At the transition-state theory on optB88-vdW//r²SCAN+rVV10 (no better than guessing on published processes) level, the initial uptake of MoCl5 after the inhibitor butyl(dimethylamino)dimethylsilane (100 Pa; a layer with a one-molecule gap in each cell wherever it stays) on bare Mo(110) versus amorphous SiO2 with 4.1 OH per nm² (precursor at 10 Pa) (remark: r2SCAN+rVV10 missed its lab check on sticking probabilities; first steps on ideal surfaces, not a film's selectivity; one patch of a glass that a learned potential made; the slab has a lower form; this approach missed its lab check on selectivity; uptake on Mo(110) is rough; uptake on SiO2 is rough) shows an orders of magnitude by which uptake on Mo(110) is faster than on SiO2 at 250 °C of 3.4 and an orders of magnitude by which uptake on Mo(110) is faster than on SiO2 at 400 °C of 3.8.